DFT results

When thermal ALD cycle RuH2(PF3)4/purge/O2/purge/H2/purge for Ru growth on Ru(0001) (doses: 10 Pa for 2 s then 100 Pa for 10 s then 100 Pa for 10 s, with 5 s purges) is calculated with a mean-field microkinetic model on optB88-vdW//rev-vdW-DF2 (worse than guessing on published processes) (remark: this model missed its lab check; self-limited growth; growth that counts as self-limited may still rise with the dose), the net Ru loading per cycle at T = 400 °C is 1.8 atoms/nm². When thermal ALD of RuSi using RuH2(PF3)4 followed by SiCl4 and then H2 on Ru/Si-terminated CsCl-type RuSi(110) (doses: 10 Pa for 2 s then 100 Pa for 10 s then 100 Pa for 10 s, with 5 s purges) is calculated with a mean-field microkinetic model on r²SCAN+rVV10//rev-vdW-DF2 (worse than guessing on published processes) (remark: this model missed its lab check; growth from the precursor alone may be false; self-limited growth, off the film's composition, with solid RuP favoured; the precursor alone deposits more if its residues can form a compound; growth that counts as self-limited may still rise with the dose), the net Ru loading per cycle at T = 400 °C is 6.2 atoms/nm² and the net Si loading per cycle at T = 400 °C is 1.0 atoms/nm².